DFT results

* MnCoV₄O₁₂ (space group C2, monoclinic): r2SCAN meta-GGA max. atomic spin moment ms 4.430 μB
* RbLaTi₂S₆ (space group P4/mmm, tetragonal): SevenNet-l3i5 (machine-learned potential) (remark: without LO-TO splitting) highest phonon wavenumber at q = 0 (without LO–TO splitting) 419 cm⁻¹
* β-TeO₃, applied [0001]–[112̄0] shear of +3.38%: DFT (PBEsol) lowest zone-centre optic mode frequency (negative when imaginary) 194.8 cm⁻¹
* Pd3AgSn (space group R3m): DFT (PBEsol) E_form 0.02 eV per atom